Computed values

Q: What does DFT-r2SCAN give for an O atom (bonded to 4 Zn; 3.26 Å from the defect) at an O vacancy (charge 0; the missing O was bonded to 2 In and 2 Zn; nearest metals In at 1.2 Å, Zn at 2.0 Å, In at 2.5 Å, Zn at 2.7 Å and Zn at 3.6 Å) in amorphous indium-zinc oxide (1:5 In:Zn) (remark: not checked against measurements; a learned potential made the glass; with the core hole its sign may differ)?
A: The O 1s XPS binding energy shift (initial-state approximation) referenced to the mean of all O sites in the defect-free film is 0.24 eV and the defect-induced initial-state shift in the O 1s binding energy of the same atom is -0.07 eV.

Task: estimate the DFT-PBEsol result for 4-atom Cu nucleus on H-terminated Si(110) (1 H per top Si) (lowest-lying isomer found, unreacted with the support) (remark: the same calculation in r2SCAN+rVV10 missed its lab check; includes a change of depth between the clusters; rests on an intact structure that is metastable against reacting with the surface).
Answer: E_frag (2 + 2 atoms, fragments adsorbed) 1.55 eV

Task: estimate the PBEsol on HSE06 geometries result for an interstitial W atom in GaAs (charge +3, spin 3/2, about Td symmetry, nucleus: W with 4 Ga at 2.69 to 2.70 Å and 6 As at 2.80 to 2.81 Å, part of the defect and with the most spin).
Answer: Voronoi spin population of the atom 1.724 electrons

Q: What does DFT-r2SCAN give for a Ga atom (neighbours O at 1.88 and 1.90 Å; H at 1.62 Å; nearest metal Zn at 3.07 Å; 1.62 Å from the defect) with the most spin in its sphere at an O vacancy with one H 2.8 Å away (charge 0; as H on metal; the missing O was bonded to 2 In and 1 Ga; the metals nearest to the vacant site are Ga at 1.8 Å, Ga at 2.3 Å, In at 2.4 Å, Zn at 2.5 Å and In at 2.9 Å) in amorphous In-Ga-Zn oxide (In:Ga:Zn = 4:2:3) (remark: a learned potential made the glass; it may ionize in a larger cell; this form is never the stable one in HSE06)?
A: The local s spin magnetization inside the PAW sphere is 0.126 electrons, the p component of the local spin magnetization in the PAW sphere is 0.127 electrons and the spin-up minus spin-down d occupation in the atom's PAW sphere is 0.000 electrons.

Task: estimate the rev-vdW-DF2 result for NbBr5* on NbSi2(10-12) (Si-terminated) with 7.8 Cl per nm² pre-adsorbed (supercell area of 1.53 nm²) (remark: the surface itself rearranges; an adsorbed state may be short-lived; the layer has a lower arrangement that the search missed).
Answer: r_max(Nb–Br), adsorbate-internal bonds 2.49 Å

Task: estimate the HSE06 ΔSCF on r2SCAN+rVV10 geometries result for a surface Ga atom (bonded to 2 O and 2 F, and to Cl of the adsorbate; 1.2 Å below the adsorbate-free surface's top heavy atom) beside reacted HfCl4 (split into Cl3Hf (on F and Ga) and Cl (on Ga)) on β-Ga2O3(010), fluorinated to 2.9 nm⁻² terminal and 8.7 nm⁻² bridging F (0.73 nm⁻² coverage) (remark: its lab check passed, but had no case like this; the surface is metastable, as it has a lower form; its calibration, in a metal, may not carry over; other products may be lower).
Answer: binding energy E_b of the gallium 2p3/2 level with respect to the vacuum level of the surface without adsorbates (calibrated to one measured line) 1125.30 eV

Task: estimate the binary-encounter-Bethe (BEB) theory on Hartree-Fock orbitals with an ωB97M-V threshold result for gaseous InMe2(NH2) (name: amidodimethylindium) (remark: this method missed its lab check).
Answer: total electron-impact ionization cross section at the peak 12.9 Å²

Q: What does r2SCAN+rVV10 give for an O atom (in OH; bonded to H, and to Pt of the surface) of reacted acetic acid (split into C2H3O (on O and Pt) and OH (on Pt)) on (2×2) phase of fcc-site O on Pt(111) at 1/4 ML coverage (0.94 nm⁻² coverage) (remark: other products may be lower)?
A: The d_O-H is 0.97 Å, the O–Pt(surf) bond length is 1.98 Å and the height relative to the topmost heavy atom of the surface before adsorption is 0.9 Å.

Task: estimate the DFT-r2SCAN result for an O atom (of a hydroxyl; neighbours Ga at 1.97 Å (which has 5 O), Ga at 1.97 Å (5 O); H at 0.974 Å; 0.97 Å from the defect) at interstitial H (charge +1; as a hydroxyl; nearest metals Ga at 2.4 Å, Ga at 2.5 Å, Ga at 2.9 Å, Ga at 2.9 Å and In at 3.4 Å) in a-InGaZnO (In:Ga:Zn = 2:3:1) (remark: such values missed their lab check; a learned potential made the glass).
Answer: C_Q(¹⁷O) -5.98 MHz and η (EFG) 0.77

Task: estimate the r2SCAN+rVV10 result for monolayer WS2 with an adsorbed W_3 cluster (lowest-lying isomer found, unreacted with the support) (remark: this method missed its lab check; the intact adatom is only metastable; rests on an intact structure that is metastable against reacting with the surface; the flat form isn't level).
Answer: −E_form per atom of the adsorbed cluster, relative to isolated adatoms (positive = stable) 2.25 eV and detachment energy of one atom to an isolated adatom 3.89 eV

Q: What does rev-vdW-DF2//r2SCAN+rVV10 give for the reaction H2O(g) → OH* + H* (dissociative adsorption) at the two atoms of one dimer (bare As and bare As) on InAs(001)-β2(2×4), clean (dimer of the uppermost layer, lateral cell area of 2.96 nm²) (remark: not checked against measurements)?
A: The product energy referenced to the separated reactants is 1.07 eV.

Task: estimate the r2SCAN-D4/SMD//B3LYP-D4 result for the cleavage of the Ti–O bond by aqueous F⁻ in the Ti(OH)3-OTi(OH)3 cluster model of TiO2 (6 extra explicit H2O, [etchant] = 1 M, incoming ligand coordinates to the metal first) (remark: this method missed its lab check; includes the metal's uptake of water; the metal may hold too few waters; forms with a further bridge, which can be much lower, were left out).
Answer: ΔG of the reactant complex vs. separated reactants (25 °C) -7.1 kJ/mol, free energy of the Ti–F bond-forming transition state TS1 relative to the isolated reactants at 25 °C -6.0 kJ/mol, ΔG(INT) relative to isolated reactants (bond unbroken, new metal-bound group other than H₂O, T = 25 °C) -35.7 kJ/mol, relative free energy of TS2 at 25 °C (Ti-O cleavage, separated reactants taken as zero) 8.1 kJ/mol and G_rel of the product complex (25 °C, reference: infinitely separated reactants) -5.7 kJ/mol

Q: What does r2SCAN ΔSCF give for an O atom (neighbours Ga at 1.86 Å (which has 4 O), Zn at 1.89 Å (4 O), Zn at 2.02 Å (4 O); 3.76 Å from the defect) at an O vacancy holding one H (charge -1; as H on metal; the missing O was bonded to 2 In and 1 Ga; nearest metals Ga at 2.0 Å, In at 2.4 Å, In at 2.4 Å, Zn at 3.1 Å and Ga at 3.1 Å) in amorphous In-Ga-Zn oxide (In:Ga:Zn = 2:1:3) (remark: not checked against measurements; a learned potential made the glass; it may ionize in a larger cell; metals trap two of the electrons, and in HSE06 such forms are almost never as stable as charge +1; includes a lasting rearrangement of the glass; without the cell's charged background, about 0.2 eV higher per unit of positive charge)?
A: The ΔBE(O 1s) relative to the O mean in the defect-free film is -0.09 eV.

Q: What does harmonic transition-state theory on r2SCAN+rVV10//rev-vdW-DF2 give for the reaction Cu(hfac)(cod)* → Cu(hfac)* + cod* on Al-terminated θ-CuAl2(001) precovered with 15.9 Al per nm² (1.83 nm² cell, cod: 1,5-cyclooctadiene, hfac: hexafluoroacetylacetonate) (remark: the same calculation in rev-vdW-DF2 missed its lab check on clean surfaces' barriers; the surface itself rearranges; the saddle has no imaginary mode on a rigid slab; may be too fast, as any rise to the separated fragments isn't counted)?
A: The log10 of the forward rate constant in s⁻¹ at 200 °C is 7.0, the log10 of the forward rate constant in s⁻¹ at 300 °C is 8.1 and the log10 of the forward rate constant in s⁻¹ at 400 °C is 8.8.

Task: estimate the optB86b-vdW on r2SCAN geometries result for La on Si's site in TaSi2 (P6222) (rich limits set by the pure elements or spontaneous vacancies, ignoring other compounds) (remark: not checked against measurements).
Answer: La impurity formation energy in the Ta-rich limit, referenced to bulk La 4.00 eV and La impurity formation energy in the Si-rich limit, referenced to bulk La 4.68 eV

Task: estimate the r2SCAN+rVV10 result for wurtzite-structure AlN containing 12.5 at.% strontium and 12.5 at.% hafnium relative to total cations (unstressed, disorder represented by a single Al36Sr6Hf6N48 quasirandom cell).
Answer: mean atomic charge of Al from Bader analysis 2.49 e, mean atomic charge of Hf from Bader analysis 2.31 e, mean atomic charge of Sr from Bader analysis 1.41 e and mean atomic charge of N from Bader analysis -2.33 e